{"formula": "BaPd", "sg": "Cmcm", "xc": "DFT (r2SCAN)", "remark": "without LO-TO splitting", "highest-frequency Γ mode without LO–TO splitting [cm-1]": 112}
{"formula": "rhombohedral GeTe", "xc": "r2SCAN+rVV10", "remark": "without LO-TO splitting", "highest-frequency Γ mode without LO–TO splitting [cm-1]": 151, "lab value": "highest zone-centre phonon 122 cm⁻¹ (rhombohedral, A1 mode, Raman)"}
{"formula": "orthorhombic Ir3 O8 Ru1", "sg": "Immm, No. 71", "xc": "DFT (r2SCAN)", "remark": "without LO-TO splitting", "highest-frequency Γ mode without LO–TO splitting [cm-1]": 759}
{"formula": "monoclinic Rb2KYF6", "xc": "DFT (r2SCAN)", "remark": "without LO-TO splitting", "highest-frequency Γ mode without LO–TO splitting [cm-1]": 465}
{"formula": "Sc3S", "sg": "Cmcm", "xc": "DFT (r2SCAN)", "remark": "without LO-TO splitting", "highest-frequency Γ mode without LO–TO splitting [cm-1]": 285}
{"formula": "hexagonal B2 Ir3 Th1", "sg": "P6/mmm, No. 191", "xc": "DFT (r2SCAN)", "remark": "without LO-TO splitting", "highest-frequency Γ mode without LO–TO splitting [cm-1]": 582}
{"formula": "monoclinic Cu1 Sc1 Se2", "sg": "C2/m, No. 12", "xc": "DFT (r2SCAN)", "remark": "without LO-TO splitting", "highest-frequency Γ mode without LO–TO splitting [cm-1]": 268}
{"formula": "Sr4LaMn5O13", "sg": "Pm", "xc": "r2SCAN+U", "remark": "without LO-TO splitting", "highest-frequency Γ mode without LO–TO splitting [cm-1]": 668}
{"formula": "orthorhombic As3 La1 O9", "sg": "C2221, No. 20", "xc": "DFT (r2SCAN)", "remark": "without LO-TO splitting", "highest-frequency Γ mode without LO–TO splitting [cm-1]": 974}
{"formula": "rhombohedral B4 Mn3 O12 Y1", "sg": "R3, No. 146", "xc": "r2SCAN+U", "remark": "without LO-TO splitting", "highest-frequency Γ mode without LO–TO splitting [cm-1]": 1357}
{"formula": "triclinic Ag2 Al1 S4 Sb1", "sg": "P1, No. 1", "xc": "DFT (r2SCAN)", "remark": "without LO-TO splitting", "highest-frequency Γ mode without LO–TO splitting [cm-1]": 461}
{"formula": "MgCoSnO4", "sg": "Imma", "xc": "r2SCAN+U", "remark": "without LO-TO splitting", "highest-frequency Γ mode without LO–TO splitting [cm-1]": 647}
{"formula": "monoclinic Na2 P2 S6", "sg": "P21/m, No. 11", "xc": "DFT (r2SCAN)", "remark": "without LO-TO splitting", "highest-frequency Γ mode without LO–TO splitting [cm-1]": 672}
{"formula": "columbite CoNb2O6", "xc": "r2SCAN+U", "remark": "without LO-TO splitting", "highest-frequency Γ mode without LO–TO splitting [cm-1]": 875}
{"formula": "tetragonal F1 Na5 O16 Si4 Y4", "sg": "I-4, No. 82", "xc": "DFT (r2SCAN)", "remark": "without LO-TO splitting", "highest-frequency Γ mode without LO–TO splitting [cm-1]": 977}
{"formula": "Zn2SiO4", "sg": "R-3", "xc": "DFT (r2SCAN)", "remark": "without LO-TO splitting", "highest-frequency Γ mode without LO–TO splitting [cm-1]": 976}